Simulation summary

We ran DFT (r2SCAN) on AcSnGe (Cmcm) and found that its G is 31 GPa and its Young modulus is 79 GPa.
When orthorhombic Ca1 Nb1 O3 (Pnma, No. 62) is calculated with DFT (PBEsol), the G is 79 GPa and the Young modulus is 207 GPa.
We ran r2SCAN+rVV10 on monoclinic In1 Sb1 Se3 (P2$_1$/m, No. 11) and found that its G is 17 GPa and its Young modulus is 45 GPa.
We ran DFT (r2SCAN) on monoclinic N16 Sc1 Zr11 (Pm, No. 6) and found that its G is 114 GPa and its Young modulus is 290 GPa.
We ran DFT (r2SCAN) on monoclinic Mo1 Ta1 Ti1 (Cm, No. 8) and found that its G is 33 GPa and its Young modulus is 93 GPa.
We ran DFT (r2SCAN) on monoclinic Au1 Mo4 Pd1 (P2/m, No. 10) and found that its G is 84 GPa and its Young modulus is 224 GPa.
We ran DFT (r2SCAN) on monoclinic Pd5 Te1 (C2/m, No. 12) and found that its G is 36 GPa and its Young modulus is 100 GPa.
We ran DFT (r2SCAN) on triclinic Cu1 In4 Nb5 O20 (P$\bar{1}$, No. 2) and found that its G is 56 GPa and its Young modulus is 150 GPa.
When triclinic Ca4 Fe1 Ni11 O16 (P$\bar{1}$, No. 2) is calculated with r2SCAN+U, the G is 95 GPa and the Young modulus is 241 GPa.
We ran DFT (r2SCAN) on hexagonal manganese antimonide and found that its G is 34 GPa and its Young modulus is 84 GPa.
When CuBe2AlS4 (Pmn21) is calculated with DFT (r2SCAN), the G is 51 GPa and the Young modulus is 129 GPa.
We ran DFT (r2SCAN) on defect spinel Zn$_2$Ti$_3$O$_8$ and found that its G is 55 GPa and its Young modulus is 147 GPa.
We ran r2SCAN+rVV10 on tetragonal Br2 Se3 Zn4 (I$\bar{4}$m2, No. 119) and found that its G is 18 GPa and its Young modulus is 45 GPa.
We ran r2SCAN+rVV10 on tetragonal Al1 Bi1 O3 (I4/m, No. 87) and found that its G is 64 GPa and its Young modulus is 156 GPa.
We ran DFT (r2SCAN) on tetragonal Cu1 La2 N2 O2 Sr2 (I4/mmm, No. 139) and found that its G is 61 GPa and its Young modulus is 154 GPa.
When YZr4C4N (I4/mmm) is calculated with DFT (PBEsol), the G is 162 GPa and the Young modulus is 389 GPa.
We ran DFT (PBEsol) on Rb4InHf3SbO12 (P3m1) and found that its G is 64 GPa and its Young modulus is 168 GPa.
When tetragonal As2 Ba2 Ca8 Cs3 Ge4 (I4/mmm, No. 139) is calculated with r2SCAN+rVV10, the G is 14 GPa and the Young modulus is 33 GPa.
When Nb2Se (C2/m) is calculated with DFT (r2SCAN), the G is 54 GPa and the Young modulus is 141 GPa.
When tetragonal Na1 S4 Si1 Sr4 (I$\bar{4}$, No. 82) is calculated with DFT (r2SCAN), the G is 26 GPa and the Young modulus is 65 GPa.
When tetragonal Co2 Ir1 Pd5 Pt2 (P4/mmm, No. 123) is calculated with DFT (r2SCAN), the G is 78 GPa and the Young modulus is 208 GPa.
We ran DFT (r2SCAN) on Ni6SnSb (P4/mmm) and found that its G is 85 GPa and its Young modulus is 221 GPa.
We ran r2SCAN+U+rVV10 on orthorhombic Mg1 O5 V2 (Cmcm, No. 63) and found that its G is 40 GPa and its Young modulus is 108 GPa.
We ran DFT (PBEsol) on orthorhombic Hf3 P2 S2 (Cmmm, No. 65) and found that its G is 70 GPa and its Young modulus is 172 GPa.
When InGa2AlO6 (Pna21) is calculated with r2SCAN+rVV10, the G is 66 GPa and the Young modulus is 175 GPa.
We ran DFT (r2SCAN) on rhombohedral Ag2 O12 Sr7 (R32, No. 155) and found that its G is 49 GPa and its Young modulus is 124 GPa.
When Mn2Ni3Ga (P63/mmc) is calculated with DFT (r2SCAN), the G is 74 GPa and the Young modulus is 191 GPa.
When Gd2UO6 (P-3m1) is calculated with DFT (r2SCAN), the G is 76 GPa and the Young modulus is 200 GPa.
When monoclinic Ga4 Tm1 Zr1 (C2/m, No. 12) is calculated with DFT (r2SCAN), the G is 66 GPa and the Young modulus is 164 GPa.
We ran r2SCAN+rVV10 on rhombohedral Cl6 Na1 Rb3 Sr1 (R$\bar{3}$c, No. 167) and found that its G is 10 GPa and its Young modulus is 26 GPa.
When monoclinic O6 Sb2 W1 (Pc, No. 7) is calculated with DFT (r2SCAN), the G is 36 GPa and the Young modulus is 89 GPa.
When Fe6CoZn (P4/mmm) is calculated with DFT (r2SCAN), the G is 62 GPa and the Young modulus is 166 GPa.